Computed values

crystal & symmetry & functional & polaronic hole mass [m_0] \\
\hline
Mg2NF & I41/amd & DFT-r2SCAN & 5.5 \\
monoclinic Cu$_{2}$Ga$_{2}$Te$_{3}$Se & C2, monoclinic & r²SCAN+rVV10 and r²SCAN & 0.35 \\
triclinic Ca$_{4}$HfN$_{4}$ & P$\bar{1}$, triclinic & DFT-r2SCAN & 5.2 \\
monoclinic Ca$_{4}$TeSe$_{3}$ & P2/c, monoclinic & r²SCAN+rVV10 and r²SCAN & 0.77 \\
tetragonal Zr$_{2}$RuPdBi$_{2}$ & I$\bar{4}$2d, tetragonal & DFT-r2SCAN & 0.61 \\
CuPSe4 & C2/c & r²SCAN+rVV10 and r²SCAN & 1.6 \\
Zn5SeS4 & I-4m2 & DFT-r2SCAN & 0.84 \\
tetragonal ZnGaAlSe$_{4}$ & I$\bar{4}$, tetragonal & DFT-r2SCAN & 1.0 \\
triclinic ZnIn$_{2}$TeS$_{3}$ & P1, triclinic & r²SCAN+rVV10 and r²SCAN & 0.56 \\
trigonal BaNbSbO$_{6}$ & P$\bar{3}$1c, trigonal & DFT-r2SCAN & 5.5 \\
hexagonal AgScO$_{2}$ & P6$_{3}$/mmc, hexagonal & DFT-r2SCAN & 3.8 \\
tetragonal Zn$_{2}$PtO$_{4}$ & P4$_{3}$22, tetragonal & DFT-r2SCAN & 9.6 \\